Ta4NbCr (P4/mmm) by r2SCAN -> average interband dielectric loss factor ε″ over the 800–2500 nm band 31
tetragonal NiNb4Si (P4/mcc, #124) by r2SCAN -> average interband dielectric loss factor ε″ over the 800–2500 nm band 49
monoclinic Pt5Rh5V2 (C2/m, #12) by r2SCAN -> average interband dielectric loss factor ε″ over the 800–2500 nm band 99
tetragonal AlNi4La2Si3 (P-4m2, #115) by r2SCAN -> average interband dielectric loss factor ε″ over the 800–2500 nm band 30
orthorhombic Ga2ZnZr2 (Fdd2, #43) by r2SCAN -> average interband dielectric loss factor ε″ over the 800–2500 nm band 29
tetragonal Ir2Ce3B2N3 (I4/mmm, #139) by r2SCAN -> average interband dielectric loss factor ε″ over the 800–2500 nm band 18
hexagonal Al3Ba (P63/mmc, #194) by r2SCAN -> average interband dielectric loss factor ε″ over the 800–2500 nm band 19
tetragonal AuPt2W (P4/mmm, #123) by r2SCAN -> average interband dielectric loss factor ε″ over the 800–2500 nm band 46